An ordered monolayer of the phosphonic acid C4H11O3P (R-PO(OH)2 → RPO3H* + ½ H2, R = butyl) on bare Nb(110) surface was studied in BEEF-vdW on rev-vdW-DF2 geometries (remark: this kind of calculation missed its lab check), where its SAM packing density with the lowest energy per adsorbate (3.72 vs 4.34 vs 5.21) equals 3.72 molecules/nm².